Calculated properties

Within r2SCAN-L, ZnAuPt (#107) is found to have a density of states within about 0.2 eV of the Fermi level of 0.284 states/eV per atom and a mean Fermi velocity of 9.780 10⁵ m/s.
Pt2Ta (#71) (+1.2% shear strain between [100] and [010]) was studied in DFT-LDA, where its density of states within about 0.2 eV of the Fermi level equals 0.525 states/eV per atom and its mean Fermi velocity equals 6.034 10⁵ m/s.
Within WC, NiY (#221) is found to have a density of states within about 0.2 eV of the Fermi level of 0.662 states/eV per atom and a mean Fermi velocity of 6.182 10⁵ m/s.
Within HISS, SrMg3 (#225) is found to have a density of states within about 0.2 eV of the Fermi level of 0.492 states/eV per atom and a mean Fermi velocity of 7.156 10⁵ m/s.